ZrZnNi4 (F-43m), at 2.5 GPa by PBEsol+DMFT → maximum long-time d-shell magnetic moment in the paramagnetic phase 0.068 μ_B, largest instantaneous d-shell moment m_inst 1.001 μ_B, QP mass enhancement 1.376